r²SCAN+rVV10 gives the reaction SiMe3(NEt2) → SiMe3* + NEt2* (SiMe3(NEt2) = (diethylamino)trimethylsilane) on amorphous Al2O3 with 7.2 OH per 100 Å² of surface (A = 1.11 nm² per cell) (remark: one patch of a glass that a learned potential made; the slab has a lower form) a Bader atomic charge of the Al atom taking part in the reaction, at the transition state of 2.58 e, a Bader atomic charge of the O atom taking part in the reaction, at the transition state of -1.49 e, a Bader atomic charge of the Si atom taking part in the reaction, at the transition state of 2.95 e and a Bader atomic charge of the N atom taking part in the reaction, at the transition state of -1.37 e.